First-principles data

transition-state theory on r²SCAN+rVV10 gives one triplet O2 molecule in PSG with a cation fraction P/(P + Si) of 1/9 (model Si32P4O74) (bottleneck of one supercell, Si9P1O10 ring, centered 1.44 Å from the nearest atom of the pristine host, shortest guest–host distance 2.55 Å for O···O) (remark: not checked against measurements; the glass is a bond-switching model; the search can miss sites where the gas takes an electron or reacts; uncertain by an order of magnitude or more; a real film may be far more permeable) a log₁₀[P/(mol m⁻¹ s⁻¹ Pa⁻¹)] (that cell, dilute gas, 25 °C) of -28.1, a log₁₀[P/(mol m⁻¹ s⁻¹ Pa⁻¹)] (that cell, dilute gas, 200 °C) of -23.3, a log₁₀[P/(mol m⁻¹ s⁻¹ Pa⁻¹)] (that cell, dilute gas, 400 °C) of -20.8 and a log₁₀[P/(mol m⁻¹ s⁻¹ Pa⁻¹)] (that cell, dilute gas, 900 °C) of -18.2.

rev-vdW-DF2 predicts that an adlayer of atomic Cl on Si-terminated C49-TiSi2(021) (axes a < c < b) (1.36 nm² cell) (remark: the surface itself rearranges; at best metastable in rev-vdW-DF2; may be far too high, as forms that rebuild the surface were set aside) has a work function Φ at 11.1 nm⁻² of 5.28 eV and a mean Bader charge per adsorbate at 11.1 per nm² of -0.70 e.

HSE06+rVV10 on r²SCAN+rVV10 geometries predicts that one Ga atom on free-standing pristine monolayer 1T-PtS2 (remark: the same calculation in r2SCAN+rVV10 missed its lab check) has an E_bind at the most favourable binding site, free-atom reference, positive when bound of 2.88 eV and a relative energy of the permeation transition state (reference: isolated atom) of 0.66 eV.

B2GP-PLYP-D3(BJ)//ωB97X-D3(BJ) predicts that the gas-phase dissociation TeH → Te + H (remark: not checked against measurements) has a BDE(0 K) of 2.64 eV.

rev-vdW-DF2 gives a parallel bilayer of ZrSe2 on GaSe in AbbA AbC stacking (stacking sequence read from the bottom up, capital letters denote anions, lattice-matched by strain) (remark: not checked against measurements) a Δφ (electrostatic potential in vacuum, above minus below) of -189.6 mV.

binary-encounter-Bethe (BEB) theory on Hartree-Fock orbitals with an ωB97M-V threshold gives gaseous SnCl2(OMe2) (name: dichloro(dimethyl ether)tin) (remark: not checked against measurements) a total electron-impact ionization cross section at 10 eV of 0.165 Å², a total electron-impact ionization cross section at 12 eV of 0.710 Å², a total electron-impact ionization cross section at 15 eV of 2.77 Å², a total electron-impact ionization cross section at 20 eV of 6.61 Å², a total electron-impact ionization cross section at 30 eV of 12.0 Å² and a total electron-impact ionization cross section at 50 eV of 16.3 Å².

r²SCAN+rVV10 gives a freestanding anatase (I41/amd) TiO2 (112) slab with 6 cation layers (after adsorption of 2 H2O per 29 Å² on each of the two surfaces) (remark: this method missed its lab check) a surface energy (mean of both faces, relative to the crystal and free H2O at 0 K) of -0.30 J m⁻² and a ΔE per adsorbed H2O with respect to the clean film (negative when adsorption is favored) of -1.347 eV.

r2SCAN gives an O vacancy near the interface of HfO2/SiO2 on Si(110) (0.6 Å into the amorphous SiO2 from interface 2, the first interface of SiO2 with HfO2, at a site bonded to 2 Hf + 1 Si) (remark: one site in one model; one charge is only metastable; not converged with the cell's size; the same calculation in HSE06 missed its lab check) an ε(+2/+1) − E_VBM, Si of 1.09 eV.

HISS predicts that an O vacancy near the interface of amorphous Al2O3 on amorphous In3GaZn2O8 (5.4 Å into the amorphous In3GaZn2O8 from interface 1, at a site bonded to 3 In + 1 Zn) (remark: one site in one model; shallow levels aren't counted; a nearby site is lower; a lower state of another sort isn't counted; a lower structure may be missing) has an equilibrium charge state for EF = E_VBM of a-In3GaZn2O8 of 2 e and a stable charge state at the CBM of amorphous In3GaZn2O8 of 0.00 e.

RPBE on r²SCAN+rVV10 geometries predicts that single Re adatom on a free-standing pristine 1H-MoS2 monolayer (remark: not checked against measurements; the top is a crossing of two electronic states; a trap on the path costs more to leave; assumes that the spin changes freely) has a trans-sheet penetration energy barrier measured from the as-landed position of 1.89 eV.

scalar-relativistic PBE0 predicts that a free pair of neutral rhodium and cesium atoms (collision: head-on, energy: CM frame, electronic state: lowest found) (remark: not checked against measurements) has a distance of closest approach r0 at E = 1 eV of 1.918 Å, a distance of closest approach r0 at E = 3 eV of 1.834 Å, a distance of closest approach r0 at E = 10 eV of 1.670 Å, a distance of closest approach r0 at E = 30 eV of 1.468 Å, a distance of closest approach r0 at E = 100 eV of 1.216 Å and a distance of closest approach r0 at E = 300 eV of 0.980 Å.

r2SCAN predicts that Zn_Hf at the (0001) I2 stacking fault in hafnium [P63/mmc, hexagonal] has a d_min(Zn–X) at the site nearest the fault plane, X = any neighboring atom of 3.115 Å, a shortest bond length of Zn in the bulk-like region away from the fault of 3.084 Å and a ΔV_rel at a site remote from the fault plane of -8.1 Å³.

rev-vdW-DF2//r²SCAN+rVV10 gives AsH3 adsorbed on unpassivated, adsorbate-free p(2x2) Si0.5Ge0.5(100) with buckled surface dimers (1.22 nm² surface unit cell) (remark: not checked against measurements; one random arrangement of the alloy) an E_ads of the molecule (negative = bound) of -0.77 eV.

ωB97M-V//ωB97X-D3(BJ) gives the pre-reactive complex for gas-phase ligand exchange between NbBr5 and AlI3 to form NbBr4I and AlBrI2 (in the singlet electronic state) (remark: not checked against measurements) a relative enthalpy ΔH at 298 K (isolated reactants taken as zero) of -52.5 kJ mol⁻¹.

DD-RSH-CAM gives a C-for-As substitution in cubic boron arsenide (remark: this method missed its lab check) a highest stable defect charge state of 0.00 e and a lowest thermodynamically stable charge state of -1 e.

optB88-vdW//rev-vdW-DF2 gives the reaction Ir(MeCp)(chd)* + O* → Ir(cyclo[CH2CHCHCHCHCH])(MeCp)* + OH* on Ir(111) precovered with 5.0 O per nm² (1.61 nm² cell, chd: 1,3-cyclohexadiene) (remark: the same calculation in rev-vdW-DF2 missed its lab check on clean surfaces' barriers; the clean surface's cell may differ in width) a transition-state energy relative to that on the clean surface, both referenced to the gas phase of -0.10 eV.

r2SCAN gives an O atom (bonded to 2 In, 1 Ga and 1 Zn; 3.92 Å from the defect) at an O vacancy (charge +2; the missing O was bonded to 2 In and 1 Zn; nearest metals In at 2.5 Å, In at 2.5 Å, Zn at 2.6 Å, Ga at 2.7 Å and Ga at 3.4 Å) in amorphous In-Ga-Zn-O (In:Ga:Zn = 2:1:1) (remark: such values missed their lab check; a learned potential made the glass) a ¹⁷O quadrupolar coupling constant C_Q of -1.45 MHz and an electric field gradient asymmetry parameter of 0.47.

CCSD(T)//PBE0-D3(BJ) gives the gas-phase reaction F2 → 2 F (remark: not checked against measurements) a heat of reaction, ΔH, at 298 K of 146.7 kJ mol⁻¹.

HSE06-D3//r²SCAN+rVV10 predicts that F* on GaN(10-10) (1 NH2 per top-layer Ga, 1 H per top-layer N) (at an adsorbate coverage of 1.01 per square nanometre) (remark: not checked against measurements; at best metastable, as a reacted form is lower in r2SCAN+rVV10) has an energy of adsorption, negative when adsorption is favorable of -2.13 eV and an energy of adsorption from half an isolated F2 molecule of -1.35 eV.

r2SCAN predicts that an O atom (bonded to 1 In, 1 Ga and 1 Zn; to 1 In, 1 Ga and 2 Zn without the defect; 3.25 Å from the defect) at interstitial H (charge -1; as a hydroxyl; nearest metals Ga at 2.4 Å, In at 2.6 Å, Zn at 2.9 Å, Ga at 3.1 Å and Ga at 3.3 Å) in amorphous In-Ga-Zn-O (In:Ga:Zn = 1:1:2) (remark: such values missed their lab check; a learned potential made the glass; metals trap two of the electrons, and in HSE06 such forms are almost never as stable as charge +1; includes a lasting rearrangement of the glass; the sign means little, as η is near 1) has a ¹⁷O quadrupolar coupling constant C_Q of 4.31 MHz and an electric field gradient asymmetry parameter of 0.99.

r²SCAN+rVV10 on rescaled r²SCAN geometries gives H bound to the Ru vacancy in RuTi [Pm-3m, cubic] (remark: not checked against measurements) a log10 of the vacancy-to-host-atom ratio at which half of the hydrogen is trapped at 100 °C of -14.1, a log10 of the vacancy-to-host-atom ratio at which half of the hydrogen is trapped at 400 °C of -7.8 and a log10 of the vacancy-to-host-atom ratio at which half of the hydrogen is trapped at 800 °C of -4.9.

HSE06 predicts that a F–vacancy defect pair (F(C)–V(Si)) in 4H-silicon carbide [P63mc, hexagonal] (h site of Si, k site of C, net magnetization 2 μB in the +1 charge state and 1 μB in the 0 charge state, 0 charge state in a metastable structure) has a trap level Et − Ev (1+/0) of 1.75 eV and a trap depth Ec − Et (1+/0) of 1.39 eV.

ωB97X-D3(BJ) predicts that gaseous NbEtCl4 (name: tetrachloro(ethyl)niobium) has a maximum Cl–Nb–Cl valence angle of 167 degrees.

r2SCAN predicts that a Ga atom (bonded to 4 O; 2.89 Å from the defect) at interstitial H (charge -1; as H on metal; nearest metals Ga at 1.7 Å, Ga at 2.0 Å, Zn at 2.9 Å, Ga at 2.9 Å and Ga at 3.4 Å) in low-density amorphous InGaZnO4 (5.53 g/cm³) (remark: not checked against measurements; a learned potential made the glass; usually not the lowest form at this charge; includes a lasting rearrangement of the glass; without the cell's charged background, about 0.2 eV higher per unit of positive charge; with the core hole its sign may differ) has an initial-state Ga 1s core-level binding energy shift relative to the Ga average in the defect-free film of -0.35 eV and an initial-state gallium 1s core-electron binding energy minus that of the same atom without the defect of -0.36 eV.

ωB97M-V//ωB97X-D3(BJ) predicts that the unimolecular decomposition Ir(OH)2⁻ → OH + Ir(OH)⁻ in vacuum (remark: not checked against measurements; a ground state's spin is unsure) has a D(0 K) of 4.63 eV.

ωB97M-V/C-PCM//B3LYP-D4 gives aqueous-phase H2O2 oxidation of the Ge-H bond in the GeH(GeH3)2-H cluster model of Ge (2 additional explicit water molecules, 1 M etchant, single-step oxidation) (remark: this method missed its lab check; probably too high, as this functional overestimates saddles with a long O-O bond) a Gibbs free energy of activation relative to the separated reactants at 25 °C (Ge–O and H–O forming, Ge–H and O–O breaking, 3 H transferred) of 168.3 kJ mol⁻¹.

PBEsol gives polar orthorhombic (Pca21) Hf0.5Zr0.5O2 with Ga on 12.5% of the cation sites and compensating vacancies on 3.12% of the O sites ((001) film at 0% biaxial strain, one quasi-random Hf14Zr14Ga4O62 cell) (remark: not checked against measurements) a cell length a of 5.244 Å, a b-axis lattice constant of 5.013 Å and a c lattice parameter of 5.056 Å.

r²SCAN+rVV10 gives a surface Si atom (bonded to 3 Si, and to Si of the adsorbate; 0.2 Å below the adsorbate-free surface's top heavy atom) beside reacted SiMe3F (split into C3H9Si (on Si) and F (on Si)) on bare Si(100) p(2×2) surface with tilted dimers (surface concentration Γ = 0.85 nm⁻²) (remark: other products may be lower) a minimum Si–Si bond length of 2.36 Å, an upper end of the Si–Si bond-length range of 2.41 Å and a Si–Si_ads bond length of 2.35 Å.

scalar-relativistic r²SCAN predicts that a free pair of neutral molybdenum and bismuth atoms (lowest state found, classical two-body scattering using the repulsive portion of V(R), COM collision energy) (remark: not checked against measurements) has a momentum-transfer cross section at 100 eV of 5.93 Å², a momentum-transfer cross section at 300 eV of 3.75 Å², a momentum-transfer cross section at 1000 eV of 2.12 Å² and a momentum-transfer cross section at 3000 eV of 1.18 Å².

B2GP-PLYP-D3(BJ)//ωB97X-D3(BJ) predicts that the gas-phase dissociation InMe(Me-amd) → In(Me-amd) + CH3 (Me-amd: N,N'-dimethylacetamidinato) (remark: not checked against measurements) has a BDE(0 K) of 0.80 eV.

r²SCAN+rVV10 predicts that perovskite SrTiO3 with 4 Sr replaced by Ba in a supercell of 8 formula units (one quasi-random cell, (110) film at +2% biaxial strain, space group Cc, pseudocubic axes a ≤ b) (remark: not checked against measurements; for one orientation of the dopants) has an a-axis length of 3.970 Å, a b-axis length of 3.970 Å, a unit cell parameter c of 4.029 Å, a formula unit volume Vfu of 63.48 Å³, a ⟨B–X–B⟩ angle (B = octahedral cation, X = bridging anion) of 171.6 degrees and a maximum angular distortion of the unit cell from 90° of 1.7 degrees.

LDA predicts that wurtzite AlN with Zn on 16.7% of the cation sites and Ti on 16.7% of the cation sites ((0001) film at +2% biaxial strain, one quasi-random Al32Zn8Ti8N48 cell) (remark: the same calculation in r2SCAN+rVV10 missed its lab check) has an electromechanical coupling coefficient k_t² of 18.6 %.